DFT results

| crystal | symmetry | method | ΔE_mix vs. I41md NbP and I41md TaP [meV/atom] |
|---|---|---|---|
| TaNb3P4 | C2 | PBEsol | -1.252 |